Computed values

compound & symmetry & theory & bulk modulus B [GPa] \\
\hline
orthorhombic NiZr₂Si₃ & Fmmm & r2SCAN & 156 \\
hexagonal AlTa₄GeC₂ & P6̄m2 & r2SCAN & 211 \\
MnTaO4 & P-1 & r2SCAN+U & 177 \\
orthorhombic CdTlCl₃ & Pnma & r2SCAN+rVV10 & 30 \\
monoclinic CaBaP₄O₁₂ & P2₁/c & r2SCAN & 42 \\
Pt5Bi8I3 & C2/m & r2SCAN+rVV10 & 50 \\
rhombohedral Sn₂CuPd₄Sr & R3̄m & r2SCAN & 82 \\
monoclinic Al₂Eu₃As₄ & C2/c & r2SCAN+rVV10 & 54 \\